First-principles data

crystal & case & functional & electron affinity [eV] \\
\hline
Zr3SeS5 & 2D sheet & DFT-PBE & 5.41 \\